Simulation summary

Crystal; Case; Theory; Remark; Result
the reaction AlI3* → AlI2* + I* on Al-terminated Al3Ta(110) precovered with 8.6 CH3O per nm²; 1.4 nm² cell; r2SCAN+rVV10//rev-vdW-DF2; "the same calculation in rev-vdW-DF2 missed its lab check on clean surfaces' barriers; the layer has a lower arrangement that the search missed; the surface itself rearranges; only an estimate, as no saddle converged"; energy of the transition state relative to the gas-phase reactant 0.38 eV
reaction Al(CH3)2Cl* → Al(CH3)Cl* + CH3* on the Al/Sc termination of Al3Sc(111) precovered by N(CH3)2 at 4.3 per nm²; in-plane cell area 1.16 nm²; r2SCAN+rVV10//rev-vdW-DF2; "the same calculation in rev-vdW-DF2 missed its lab check on clean surfaces' barriers; the saddle has no imaginary mode on a rigid slab; the layer rearranges into a higher form than its reference, and a lower one may exist"; "energy of the transition state relative to the gas-phase reactant 0.70 eV; energy of the transition state less that on the clean surface, both relative to the gas 1.80 eV"